DFT results

Sb(0001) on PbF2(111) (fluorite structure) | r²SCAN+rVV10 (remark: this method failed a lab check: a work of adhesion's change between two substrates) | wetting angle: 81 °
ScHf2Zn (I4/mmm) | r2SCAN meta-GGA | bulk modulus B: 93 GPa
BaSrNi3 (No. 156) | r²SCAN+rVV10 | number of electrons outside the atoms per formula unit: 0.06
Zr4Co3Si (No. 6) | r2SCAN meta-GGA | paramagnetic Curie–Weiss temperature: -330 K
W2Si (No. 70) | r2SCAN meta-GGA | lowest unscreened intraband plasma energy over electric-field directions: 2.78 eV | lowest plasmon excitation energy: 22.93 eV | width of the hyperbolic frequency range: 0.00 eV
IrNb4Se10 (No. 2), recoil-free γ-ray resonance absorption by iridium-193 | r²SCAN+rVV10 | ΔEQ(Ir): -2.14 mm/s | principal component of the electric field gradient at the iridium site: -12.5 ×10²¹ V/m² | electric field gradient asymmetry η at the iridium nucleus: 0.82
Y2Pt3Zn (No. 194) | r2SCAN meta-GGA | principal component of the electric field gradient at the platinum site: -20.1 ×10²¹ V/m² | electric field gradient asymmetry η at the platinum nucleus: 0.74
Ca2MnNi4As3 (No. 115) | r²SCAN + spin-orbit coupling | mL(Mn) with spins along the c direction: 0.019 Bohr magnetons | orbital moment of Mn for a-axis magnetisation: 0.016 Bohr magnetons
Cu70Zr30 metallic glass (at.%) | r2SCAN meta-GGA (remark: a learned potential made the glass; the density missed its lab check) | elastic modulus (E): 80.865 GPa | mean coordination by solid-angle shells: 11.973 | mean bond length by solid-angle shells: 2.752 Å
TiW4 (No. 12) | r2SCAN meta-GGA | C15: 3.6 GPa
Rb3NaIrO6 (No. 167), recoil-free γ-ray resonance absorption by iridium-193 | r2SCAN meta-GGA | ΔEQ(Ir): -5.27 mm/s | principal component of the electric field gradient at the iridium site: -34.2 ×10²¹ V/m² | electric field gradient asymmetry η at the iridium nucleus: 0.01
Sr3GeO5 (P4/ncc), interstitial Sr, in the growth that favours it most | r²SCAN with HSE06 band edges (remark: further charges may be stable) | formation energy at the VBM for charge state +2: -0.79 eV